DFT results

We ran LDA on ZrTiNb2Si8 (space group C222) (remark: doubtful: it includes the strain energy of another functional's geometry) and found that its excess enthalpy over a mechanical mixture of F222 TiNbSi4 and F222 ZrNbSi4 is 2.512 meV atom⁻¹.